Computed values

compound & symmetry & case & method & remark & result \\
\hline
trigonal Sr$_{3}$Cu$_{2}$Zn$_{2}$Sb$_{4}$ & P$\bar{3}$m1, #164 & gallium at the zinc position, 1 in 6 & r2SCAN+D3(BJ)-ATM & doubtful & total spin moment m$_{s}$ of the cell 0.333 Bohr magnetons; largest on-site spin moment 0.045 Bohr magnetons \\
monoclinic FeCoNi$_{2}$B$_{2}$ & Cm, #8 & iridium at the cobalt position, 1 in 6 & DFT-r2SCAN & doubtful & total spin moment m$_{s}$ of the cell 25.84 Bohr magnetons \\
rhombohedral barium hexafluororhodate(IV) (BaRhF$_{6}$) & R$\bar{3}$m, #166 & oxygen at the fluorine position, 5.56% O & DFT-r2SCAN & - & total spin moment m$_{s}$ of the cell 4 Bohr magnetons; largest on-site spin moment 0.807 Bohr magnetons \\
monoclinic Sr$_{3}$CuPtO$_{6}$ & C2/c, #15 & indium at the platinum position, 1 in 4 & LDA+U & not the ground state & total spin moment m$_{s}$ of the cell 3.025 Bohr magnetons; largest on-site spin moment 0.562 Bohr magnetons \\